With ωB97M-V/C-PCM//B3LYP-D4 with no outer waters, we obtain for the complexation reaction [MoO(OH)3(H2O)] + C2H4O2 → [MoO(C2H3O2)(OH)2(H2O)2] in water (ligand, in any protonation state: acetate) (remark: not checked against measurements, and ωB97M-V/SMD's mean absolute error on binding constants is 9.3 log units) a log Keq at 25 °C of 0.7.